Simulation summary

1. Cu2ICl (P-4m2): SCAN (remark: doubtful: it includes the strain energy of another functional's geometry) energy of mixing from CuI and CuCl in the F-43m structure 25.37 meV/atom